DFT results

Formula	System	Functional	Remark	Result
amorphous SiO2 surface with OH at an areal density of 4.1 nm⁻²	surface O atom (bonded to Si, and to Si of the adsorbate; 0.3 Å below the adsorbate-free surface's top heavy atom; one of 2 alike) beside the adsorbed product of the step O-H* + O-SiH(NMe2)2* → (O)2SiH(NMe2)* + HNMe2 (earlier: SiH(NMe2)3 binds at O-H and loses NMe2 as HNMe2), coverage 0.69 per nm²	r2SCAN ΔSCF on r2SCAN+rVV10 geometries	its lab check passed, but had no case like this; one small patch, and a learned potential made the glass; the surface is metastable, as it has a lower form; the product may have lower forms	O 1s XPS binding energy referred to the vacuum level of the surface before adsorption and calibrated to a single measured peak 538.12 eV; EB(O 1s) − EB(substrate O 1s) -0.08 eV; initial-state contribution to the substrate-referenced oxygen 1s binding-energy shift -0.16 eV; final-state (screening) contribution to the O 1s binding energy shift from the substrate line 0.08 eV
hydroxyl-covered (0001) face of alpha-Al2O3 bearing 15.3 bridged OH groups per square nanometre	surface O atom (bonded to 2 Al, and to Al of the adsorbate; accepting an H bond from O; 0.1 Å above the adsorbate-free surface's top heavy atom) beside the adsorbed product of the step O-SiMe3* + AlMe3 → O-AlMe2* + SiMe4 (earlier: SiMe3(NMe2) binds at O-H and loses NMe2 as HNMe2), coverage 0.73 per nm²	r2SCAN ΔSCF on r2SCAN+rVV10 geometries	its lab check passed, but had no case like this; the product may have lower forms	O 1s XPS binding energy referred to the vacuum level of the surface before adsorption and calibrated to a single measured peak 534.07 eV; EB(O 1s) − EB(substrate O 1s) -0.17 eV; initial-state contribution to the substrate-referenced oxygen 1s binding-energy shift -0.47 eV; final-state (screening) contribution to the O 1s binding energy shift from the substrate line 0.30 eV
hydroxylated monoclinic HfO2(001), with 7.6 bridging OH per nm²	O atom (in C2H3O2; bonded to C, and to Hf of the surface) of reacted acetic acid (split into C2H3O2 (on Hf) and H (on O)), coverage 0.95 per nm²	PBEsol ΔSCF on r2SCAN+rVV10 geometries	its lab check passed, but had no case like this; other products may be lower	O 1s XPS binding energy referred to the vacuum level of the surface before adsorption and calibrated to a single measured peak 536.83 eV; EB(O 1s) − EB(substrate O 1s) 1.42 eV